First-principles data

ordered Ta1.6Nb0.4C in C2/m, #12
functional: revPBE
remark: doubtful: it includes the strain energy of another functional's geometry
E_f: -0.63 eV per atom

SrZrPt2Bi2 in R3m, #160
functional: GGA-PBEsol
E_f: -0.76 eV per atom

TaNbN2 in P-6
functional: PBE+rVV10L
remark: doubtful: it includes the strain energy of another functional's geometry
E_f: -1.19 eV per atom

NbWSe4 in Cmmm
functional: MACE-MPA-0 (machine-learned potential)
E_f: -0.36 eV per atom

TiSi2O6 in C222, #21, C222 order with 33% unlike pairs
functional: GGA-PBE
remark: doubtful: it includes the strain energy of another functional's geometry
E_f: -2.75 eV per atom

ordered InAl0.75Ga0.25S3 in R3, #146
functional: SevenNet-l3i5 (machine-learned potential)
E_f: -0.68 eV per atom

ordered Na0.5K0.5Cl in R-3m, #166
functional: PET-OMat-S (machine-learned potential)
E_f: -2.01 eV per atom

NbMoSe3Te in P3m1, #156
functional: rVV10
E_f: -0.54 eV per atom

rock-salt hafnium(III) nitride
functional: PW91
E_f: -1.80 eV per atom
experiment: formation enthalpy = -88.2 kcal/mol (B1, 298 K)

W2O3Te3 in Cmm2, #35
functional: GGA-PBEsol
E_f: -0.78 eV per atom

WPtS2Se2 in Imm2, #44
functional: GGA-PBEsol
remark: doubtful: it includes the strain energy of another functional's geometry
E_f: -0.33 eV per atom

HfZr3CN3 in R3m, #160
functional: GGA-PBEsol
E_f: -1.74 eV per atom

ZnCd2 in I4/mcm, #140
functional: PET-OMAD-S (machine-learned potential)
E_f: 0.02 eV per atom

Sn3S2Se in Immm, #71
functional: GGA-PBE
remark: doubtful: it includes the strain energy of another functional's geometry
E_f: -0.40 eV per atom

Hf4ZrCoBi9 in P4/n
functional: GGA-PBE
E_f: -0.08 eV per atom

Ce2RuAlO6 in P4/mmm, #123
functional: GGA-PBEsol
E_f: -2.58 eV per atom

Fe2Pt3Ni3 in P4mm
functional: AM05
remark: doubtful: it includes the strain energy of another functional's geometry
E_f: -0.13 eV per atom

VZrC2 in P4/nmm, #129
functional: GGA-PBE
remark: doubtful: it includes the strain energy of another functional's geometry
E_f: -0.54 eV per atom

TiSi3O8 in C2, #5
functional: GGA-PBEsol
E_f: -2.91 eV per atom

TiNbC in R3m, #160
functional: GGA-PBEsol
E_f: -0.61 eV per atom

scandium thiophosphate in I-4, #82
functional: DFT-LDA
E_f: -0.90 eV per atom

BaCu2As2 in C2/m, #12
functional: RPBE
E_f: -0.54 eV per atom

InScAl4N6 in P3m1, #156
functional: MACE-MPA-0 (machine-learned potential)
E_f: -1.17 eV per atom

corundum-type dititanium trioxide in R-3c, #167
functional: GGA-PBE
remark: doubtful: it includes the strain energy of another functional's geometry
E_f: -2.89 eV per atom
experiment: formation enthalpy = -1518 kJ/mol (298 K)